DFT results

According to a collision-limit estimate on ωB97M(2)//PBE0-D3(BJ), the gas-phase reaction Si(NEtMe)4 → Si(NEtMe)3 + NEtMe (remark: not checked against measurements) has a log10 of an upper bound on the high-pressure rate constant in s⁻¹ (200 °C) of -25.2, a log10 of an upper bound on the high-pressure rate constant in s⁻¹ (300 °C) of -17.2 and a log10 of an upper bound on the high-pressure rate constant in s⁻¹ (400 °C) of -11.6.
According to r2SCAN+rVV10//rev-vdW-DF2, Ti(CH3)Cl3 adsorbed on the silicon-terminated (021) face of the C49 polymorph of TiSi2 (a axis shortest, b axis longest) (remark: the same calculation in rev-vdW-DF2 missed its lab check) has an adsorption energy (negative if bound) of -0.47 eV and a formation energy (against Ti(s), CH4(g), HCl(g) and H2(g)) of -3.63 eV.
According to LDA, a parallel bilayer of BN midway between Ab Bc and Ab Ca stacking (under -1% biaxial strain, stacking listed bottom to top, anions in uppercase) (remark: not checked against measurements) has an energy relative to Ab Bc stacking of 4.43 meV per unit cell and an interlayer spacing between the facing atomic planes of 3.271 Å.
At the PBEsol on HSE06 geometries level, an Al–vacancy defect pair (AlHf–VO) in monoclinic HfO2 in P21/c, #14 (charge +2, spin 1/2, on the O site with 3 Hf at a mean 2.08 Å, about C1 symmetry, nucleus: Al with 5 O at 1.85 to 1.91 Å, part of the defect, 1.86 Å from the atom with the most spin) shows a quadrupole coupling eQVzz/h of ²⁷Al of 6.01 MHz and a net spin on the atom (in its Voronoi cell) of -0.007 electrons.